Computed values

ordered ZnSe0.5Te0.5 (space group No. 160), -1% isotropic strain within the (0001) plane; Stillinger-Weber (force field); energy relative to the unstrained cell 2.644 meV/atom; mean in-plane stress, positive in tension -1.701 GPa
NaCrSe2 (space group No. 12); mBJ (remark: not the ground state; doubtful); electron effective mass 0.89 electron masses
VCl3, ultrathin sheet; DFT (PBE) (remark: not the ground state); work function 5.98 eV
NaPt2S3 (space group No. 166); r2SCAN meta-GGA; hole mass (harmonic mean over directions) 1.159 m_e
FePt2Mn (space group No. 123); DFT (PBEsol) (remark: not the ground state); magnetic moment 1.65 μB per atom
SnSi3CGe3 (space group No. 8); DFT (PBE); formation energy 0.19 eV per atom
HfTiCSi (space group No. 160), +4.5% isotropic strain within the (0001) plane; DFT (PBE); volume 15.2 Å³ per atom
SrCaAsCl (space group No. 47); DFT (PBEsol) (remark: without LO-TO splitting); highest zone-center phonon 229 cm⁻¹
W3Re (space group No. 10), +1% isotropic strain within the (001) plane; DFT (PBE); volume 16.0 Å³ per atom
TiGe (space group No. 216); MACE-MPA-0 (machine-learned potential); volume 25.8 Å³ per atom
YHf2Zr (space group No. 25); DFT (PBEsol); density 9.453 g/cm³; mean distance to the nearest neighbour 3.144 Å; lattice constant a 3.246 Å; lattice constant b 5.130 Å; lattice constant c 5.666 Å; mean distance from the Y site to its 12 nearest neighbours 3.236 Å
Gd3Ni7BP (space group No. 194); PBE+U; formation energy -0.49 eV per atom
CaAu2O4 (space group No. 88), constrained to the SrAu2O4 lattice; PW91; electron effective mass 2.50 electron masses
Au3Zn (space group No. 221); DFT (PBE); lowest optical phonon at the zone centre (negative if imaginary) 63.32 cm⁻¹
B1 InP; GFN1-xTB (tight binding); elastic Debye temperature 354.0 K; vs experiment: InP (zincblende, F-43m): Debye temperature 321 K (300 K)
AgLi3H8N4 (space group I-4); DFT (PBEsol); density 2.427 g/cm³; mean distance to the nearest neighbour 1.309 Å; lattice constant a 4.875 Å; lattice constant c 11.10 Å; mean distance from the Ag site to its 14 nearest neighbours 2.568 Å